Computed values

Cs₂SiS₃ in C2/m, +3% [100] uniaxial strain, lateral dimensions fixed by EV93 (remark: doubtful) → hole mass (harmonic mean over directions) 3.045 m_e
TeO₃ in P4̄2₁c, external pressure of 2 GPa by rev-vdW-DF2 (remark: doubtful: the gap is so narrow that the bands may be inverted) → hole mass (harmonic mean over directions) 3.005 m_e
CSe₂ in P4₂/mnm by HSE12 (remark: doubtful) → hole mass (harmonic mean over directions) 0.910 m_e
GeAsS₃ in C2/m, at the lattice parameters of SiAsS₃ by r2SCAN+rVV10 → hole mass (harmonic mean over directions) 0.965 m_e, median energy of the optical transitions 4.292 eV
SbGaS₂Se in Cmc2₁ by r2SCAN → hole mass (harmonic mean over directions) 0.772 m_e
Cd₃Zn₂Se₃TeS in Cm by GLLB-SC → hole mass (harmonic mean over directions) 0.542 m_e
Rb₃PoF in Pm3̄m by mBJ+SOC → hole mass (harmonic mean over directions) 0.706 m_e
cinnabar (HgS) in P3221 by r2SCAN+D3(BJ) → hole mass (harmonic mean over directions) 1.183 m_e